r2SCAN+rVV10 run on Cs2WO4 (Fddd) finished: V/N = 24.3 A^3/atom
r²SCAN run on Mn2 Pd9 Ru1 (Cmmm) finished: magnetic moment = 1.15 Bohr magnetons per atom
r²SCAN run on B2 Ir1 Lu1 Os1 (Fdd2) finished: rigidity modulus = 48 GPa, Young's modulus = 133 GPa
r2SCAN+U run on Fe15 Mo1 O24 (P-3m1) finished: E_f = -1.66 eV per atom
r2SCAN+rVV10 run on Bi1 Ga2 Na3 Sn2 (Cmcm) finished: E_f = -0.28 eV per atom
r²SCAN run on B4 Mo1 W3 (Amm2) finished: V/N = 10.3 A^3/atom
r2SCAN+U run on Fe1 O6 Ti2 Zn1 (P1) finished: mass density = 4.95 g/cm3, energy relative to competing phases = 7 meV/atom
r2SCAN+D4 run on Br3 N1 O1 (P21/m) finished: calculated Eg (direct) = 1.28 eV